* gaseous Zr(CH2SiMe3)Cl3, name: trichloro(trimethylsilylmethyl)zirconium: PBE0-D3(BJ)//ωB97X-D3(BJ) (remark: not checked against measurements) VIE 9.45 eV, IE_ad (rearranged cation structure) 8.75 eV, vertical electron affinity (VEA) 0.68 eV, adiabatic EA 1.23 eV, vertical photodetachment energy of the anion 1.84 eV
* β-Si3N4 [P63/m], Mg on Si's site next to a vacancy of N, charge -1, on the N site with 3 Si at 1.73 Å, atom: Mg with 3 N at 1.94 to 1.95 Å, part of the defect: DFT-r2SCAN (remark: the vacancy's electrons may be shared out unevenly) QTAIM atomic charge of Mg in the ground state 1.61 e
* loss of OAc from gas-phase Rh(OAc)3⁺ to form Rh(OAc)2⁺: ωB97M-V//ωB97X-D3(BJ) (remark: not checked against measurements; far from the other functionals; a ground state's spin is unsure) energy of dissociation at 0 K 2.72 eV
* single gas-phase pair of neutral Ga atoms, lowest-energy electronic state found: scalar-relativistic r²SCAN highest occupied molecular orbital energy at a separation of 0.6 Å -7.43 eV, highest occupied molecular orbital energy at a separation of 0.7 Å -7.36 eV, highest occupied molecular orbital energy at a separation of 0.8 Å -7.55 eV, highest occupied molecular orbital energy at a separation of 0.9 Å -5.84 eV, highest occupied molecular orbital energy at a separation of 1 Å -5.42 eV, highest occupied molecular orbital energy at a separation of 1.1 Å -5.71 eV
* amorphous Ga2O3, Ga atom (bonded to 4 O; 2.96 Å from the defect) at an O vacancy (charge 0; the missing O was bonded to 3 Ga; nearest metals Ga at 1.6 Å, Ga at 1.6 Å, Ga at 3.0 Å, Ga at 3.1 Å and Ga at 3.8 Å): DFT-r2SCAN (remark: not checked against measurements; a learned potential made the glass; with the core hole its sign may differ) Ga 1s binding energy shift without final-state effects, relative to the Ga average in the defect-free film 0.53 eV, Ga 1s binding energy shift in the initial-state approximation, relative to the same atom without the defect 0.27 eV
* clean TiN(100) surface, reaction [C5H9O2]* + MoO2Cl2 → Cl* + [C5H9O2]MoO2Cl* at a full inhibitor layer of pivalic acid (bound by tBuCOOH → C5H9O2* + ½ H2; 3.9 per nm²), less one molecule per cell,, surface cell area 1.78 nm²: r²SCAN+rVV10 (remark: not checked against measurements; a higher saddle may lie on the way; an unconfirmed saddle; other bonds change too; the adsorbed precursor is ionized, so this holds only at about one per cell) transition-state energy relative to the adsorbed state 2.07 eV
* elementary step C2H5* → CH3* + CH2* on NiSi(111) with mixed Ni/Si termination: harmonic transition-state theory on r²SCAN+rVV10//rev-vdW-DF2 (remark: the same calculation in rev-vdW-DF2 missed its lab check on barriers) log10 of the forward rate coefficient in s⁻¹ at 200 °C -11.8, log10 of the forward rate coefficient in s⁻¹ at 300 °C -7.5, log10 of the forward rate coefficient in s⁻¹ at 400 °C -4.5, log10 of the backward rate constant in site⁻¹ s⁻¹ at 300 °C and unit coverages -12.4
* ruthenium (Ru) [P6_3/mmc], solute element Cu at the (0001)-oriented free surface, unreconstructed, B-type step (close-packed, triangular microfacet) on the vicinal (01-19) surface, mean terrace width 10.5 Å, alternating A and B steps, one Cu per 8.1 Å of step edge, Cu adatom at an fcc hollow site on the terrace: DFT-PBEsol z − z(unrelaxed terrace) 1.91 angstrom, nearest Cu–Ru separation 2.51 angstrom